Within HSE, KCl$_3$(001) in P-1, No. 2 (d$_{slab}$ = 7.6 Å) is found to have an electron affinity χ of 3.5 eV.

A (010) film of Hg3ZnS4 (about 8 Å thick (on the ordered crystal's own axes), with Te for the outermost S) was studied in BEEF-vdW, where its VBM depth below vacuum equals 5.2 eV.

Within EAM (force field), the (010) surface of TiPd in P21/m (13.6 Å film) (remark: doubtful) is found to have a surface energy σ of 1.4 J/m2.

Within r2SCAN+rVV10, an atomically thin sheet of NbW$_2$S$_3$Te$_3$ in Cm, No. 8 (N = 3 layers) is found to have an electronic DOS in a window of about ±0.2 eV centered on the Fermi energy of 0.386 states/eV per atom.